Within r2SCAN+rVV10, amorphous B51Al29Si20 oxide (remark: a learned potential made the glass; this method failed its lab check; its conductivities tend to be low) is found to have a κ_AF at 600 K of 0.959 W m-1 K-1.

Within r2SCAN+rVV10, a-Zr-Hf-Ge-O (cation ratio Zr:Hf:Ge = 41:37:22) (remark: a learned potential made the glass; this method failed its lab check; its conductivities tend to be low) is found to have a κ_AF at 100 K of 0.408 W m-1 K-1, a κ_AF at 150 K of 0.573 W m-1 K-1, a κ_AF at 200 K of 0.694 W m-1 K-1, a κ_AF at 250 K of 0.783 W m-1 K-1, a κ_AF at 400 K of 0.927 W m-1 K-1 and a κ_AF at 500 K of 0.972 W m-1 K-1.